Simulation summary

At the r²SCAN level, Fe2P-type Pd₂Ge shows a Pd 4d PDOS at EF (states/eV/Pd atom) of 0.13, a Ge 4s PDOS at EF (states/eV/Ge atom) of 0.053 and a Ge 4p PDOS at EF (states/eV/Ge atom) of 0.26.
According to r²SCAN, NbNiP (Pnma, orthorhombic) has an elastic constant C11 of 369 GPa, an elastic constant C12 of 176 GPa, an elastic constant C13 of 158 GPa, an elastic constant C22 of 359 GPa, an elastic constant C23 of 189 GPa and an elastic constant C33 of 335 GPa.
At the r²SCAN+rVV10 level, Sr₂MnAu₃Sb₄ (P4̄m2, tetragonal) shows a calculated energy gap of 0.0 eV.
At the r²SCAN+rVV10 level, Ag₃Sc₃ZrTe₈ (R3̄m, rhombohedral) shows a me* of 0.68 m_0.
According to r²SCAN, Sr₂Ga₅Ge (Cmcm, orthorhombic) has a real part of the dielectric function at 633 nm of 4.1 and an imaginary dielectric function ε2(633 nm) of 27.
According to r²SCAN, AuSnSe₂ (R3̄m, rhombohedral) has a bulk modulus B0 of 77 GPa.
At the r²SCAN+rVV10 level, Re₂O₅(SO₄)₂ (Pba2, orthorhombic) shows an electron effective mass m* (in-plane) of 12 m_0, an electron effective mass for density of states calculations of 20 m_0, a Nc at 300 K of 2.2e+21 cm^-3, an energy separation between the two lowest conduction bands of 0.00 eV, a hole effective mass mh* of 7.6 m_0 and a hole effective mass parallel to the layers of 8.7 m_0.
At the r²SCAN+rVV10 level, C₁₅H₁₆O₂S (P1̄, triclinic) shows a Pugh ratio (K/G) of 2.62, a P-wave velocity VP of 3.59 km/s, a transverse acoustic velocity of 1.80 km/s, an average elastic wave velocity vm of 2.02 km/s, a TD of 289 K and a κL,min of 0.92 W/mK.
At the r²SCAN level, Tb-AV-22 (K₃TbSi₃O₈(OH)₂) shows a potassium 3p occupation number per atom of 6.0, a centre of gravity of the occupied K 3p states with respect to the top of the valence band of -11.37 eV, a terbium 5d occupation number per atom of 1.2, a centre of gravity of the occupied Tb 5d states with respect to the top of the valence band of -2.26 eV, a hydrogen 1s occupation number per atom of 0.4 and a centre of gravity of the occupied H 1s states with respect to the top of the valence band of -6.19 eV.
At the r²SCAN level, LaMoMnSi₂ (I4̄m2, tetragonal) shows a NN Mn–Si separation of 2.52 Å, a NN Mo–Si separation of 2.52 Å and a NN La–Si separation of 3.18 Å.
At the r²SCAN level, SrB₂S₄ (P2₁/c, monoclinic) shows an electron effective mass for density of states calculations of 1.9 m_0, a Nc at 300 K of 6.3e+19 cm^-3, an energy separation between the two lowest conduction bands of 0.00 eV, a hole effective mass mh* of 1.7 m_0, a m*_DOS,h of 2.4 m_0 and a valence band effective density of states Nv at 300 K of 9.5e+19 cm^-3.
According to r²SCAN, TiWAs₂ (Imm2, orthorhombic) has a NN W–As separation of 2.54 Å and a NN Ti–As separation of 2.55 Å.
At the r²SCAN shifted to the HSE06 gap level, Ba₃ZnPtO₆ (R3̄c, rhombohedral) shows a refractive index n (λ → ∞) of 2.11, an ε∞ of 4.45, a refractive index at a wavelength of 589 nm of 2.16, an optical birefringence (λ → ∞) of 0.091, an optical anisotropy Δn (589 nm) of 0.103 and an Abbe number Vd of 29.
At the r²SCAN level, La₂Ni₉Al₁₆ (Immm, orthorhombic) shows an Im ε_inter at ħω = 0.5 eV of 68, an Im ε_inter at ħω = 0.75 eV of 48, an Im ε_inter at ħω = 1 eV of 32, an Im ε_inter at ħω = 1.25 eV of 24, an Im ε_inter at ħω = 1.5 eV of 21 and an Im ε_inter at ħω = 2 eV of 18.
According to r²SCAN, Zr2Fe (I4/mcm) has an unscreened free-electron (Drude) plasma energy of 3.44 eV, a lowest bare plasma energy over all polarisations of 3.27 eV, a lowest plasmon energy of 17.13 eV, a plasmonic quality factor −ε1/ε2 at 633 nm of 0.24, an opaque-surface solar absorptance α_sol of 36 % and a visible light transmittance of a 10 nm film of 21 %.
According to r²SCAN, SrLaIn₆ (P4/mmm, tetragonal) has a volume per atom of 28 Å3/atom.
At the r²SCAN level, Mn₂AlCr₃S₈ (R3̄m, rhombohedral) shows an electron effective mass for density of states calculations of 5.8 m_0, a Nc at 300 K of 3.5e+20 cm^-3, an energy separation to the next conduction band of the same spin of 0.04 eV, a hole effective mass mh* of 2.5 m_0, a m*_DOS,h of 4.0 m_0 and a valence band effective density of states Nv at 300 K of 2e+20 cm^-3.
At the r²SCAN+rVV10 level, C₂₀H₂₃N₃O₆S₂ (P1, triclinic) shows an electron effective mass me* at 2° from a of 8.6 m_0 and a conduction-band effective mass at 4° to the b direction of 20 m_0.
According to r²SCAN, Ca₂Cu₇Ga (P4̄m2, tetragonal) has a N(EF) of 0.43 per eV per atom.
According to r²SCAN, FePd₅ (P6̄2m, hexagonal) has an elastic constant C11 of 264 GPa, an elastic constant C12 of 158 GPa, an elastic constant C13 of 133 GPa, an elastic constant C33 of 289 GPa and an elastic constant C44 of 41.8 GPa.
At the HSE06 level, Zn₂Co₃O₈ (P1̄, triclinic) shows a calculated lowest direct bandgap of 2.17 eV.
According to r²SCAN+rVV10, BaGeS2 (Pmc21) has a heat of formation of -1.4 eV per atom.
According to r²SCAN+rVV10, KBaAsS₄ (P2₁/m, monoclinic) has a potassium 3p occupation number per atom of 6.0, a centre of gravity of the occupied K 3p states with respect to the top of the valence band of -12.88 eV, a barium 5p occupation number per atom of 6.0, a centre of gravity of the occupied Ba 5p states with respect to the top of the valence band of -11.76 eV, an arsenic 4s occupation number per atom of 1.4 and a centre of gravity of the occupied As 4s states with respect to the top of the valence band of -12.83 eV.
According to r²SCAN, YMnRh2 (Fm-3m) has a real part of the dielectric function at 633 nm of -4.0 and an imaginary dielectric function ε2(633 nm) of 19.